Computed values

## orthorhombic Sb2Se3 (Pnma, no. 62), In_Sb defect, substitutional on Wyckoff letter c (multiplicity 4), selenium coordination number 5, mean neighbour distance 2.84 Å
DD-RSH-CAM results
remark: a further charge may be stable; a charge may not be stable; a lower state may be missing
lowest thermodynamically stable charge state: -2 e

## cubic CdS (F-43m, no. 216), Al_i defect
r²SCAN with HSE06 band edges results
remark: a lower state may be missing; a further charge may be stable; the guest may have taken a host atom's site
lowest thermodynamically stable charge state: 1 e

## ordered Ga0.125Al0.875N (Cm, no. 8), Ta_Al defect, ordered alloy, Wyckoff position 4b, coordinated by 4 N at an average distance of 1.89 Å
HSE06 results
remark: a charge may not be stable
lowest thermodynamically stable charge state: -1 e

## Si2ON2 (Cmc21, no. 36), Ni_Si defect
DD-RSH-CAM results
remark: this method missed its lab check
lowest thermodynamically stable charge state: -2 e